Simulation summary

Cl diffusion along the coincidence interface of Rh(111) with TiN(001) (surface cell ratio 16:11, misorientation 4.3°, ε1 = 2.4% and ε2 = -0.8% in TiN) was studied in PBEsol (remark: the same calculation in r2SCAN missed its lab check; an idealized interface), where its Cl–V pair migration energy along [-101] (Rh sites) equals 2.19 eV and its Cl–V pair migration energy along [1-21] (Rh sites) equals 2.19 eV.